DFT results

According to DFT (PBEsol), a (111)-oriented SrTiO3/CaHfO3 perovskite superlattice (1 and 1 cation planes in turn, stress-free) (remark: not checked against measurements) has an E_form from 0.5 perovskite-type SrTiO3 and 0.5 perovskite-type CaHfO3 of 122.0 meV per formula unit.